EAM (force field) gives cubic TiAg₃ [Fm3̄m] a V/N of 17.7 Å³ per atom.